{"compound": "Al-for-Hf substitution in the TiN(001)/a-HfO2/TiN(001) stack (excess O: 5.2 nm⁻²)", "system": "3.1 Å from the electrode's outer plane at interface 1, in the amorphous HfO2, at a site bonded to 1 N + 7 O, 8.6×10¹³ per cm²", "method": "r2SCAN", "remark": "one site in one model; the defect moves or rebonds away from this site; includes a wider rearrangement of the stack; not checked against measurements", "ΔHf at the electrode Fermi level vs. fcc Al and hcp Hf [eV]": 1.95}
{"compound": "one Al atom replacing W in the W(110)/a-HfO2/W(110) structure with 6.2 added O per nm²", "system": "interface 1, electrode-side interfacial plane, coordination 2 O + 6 W, 8.8×10^13 cm^-2", "method": "HSE06", "remark": "one site in one model; includes a wider rearrangement of the stack; a hybrid's energy for a metal is a doubtful reference; not checked against measurements", "formation energy at the electrode's Fermi level (against fcc Al and bcc W) [eV]": -1.17}
{"compound": "N at the position of one O atom in amorphous Al2O3 between Mo(110) electrodes", "system": "N = 8.9×10¹³ cm⁻², a-Al2O3 site coordinated to 3 Al, 9.0 Å from the electrode's outermost plane at interface 1", "method": "HSE06", "remark": "one site in one model; the defect moves or rebonds away from this site; includes a wider rearrangement of the stack; not checked against measurements", "E_form (EF = electrode Fermi level, μ referenced to molecular N2 and O2) [eV]": 3.63}
{"compound": "C_O in orthorhombic Hf0.5Zr0.5O2 between TiN(111) electrodes with 5.6 extra O per nm²", "system": "N = 6.3×10¹³ cm⁻², 1.4 Å from the electrode's outermost plane at interface 2, site with 3 Ti and 1 Zr bonds", "method": "PBEsol", "remark": "one site in one model; not checked against measurements", "formation energy E_form at the metal electrode's Fermi level (chemical potentials from graphite and the O2 molecule) [eV]": 4.44}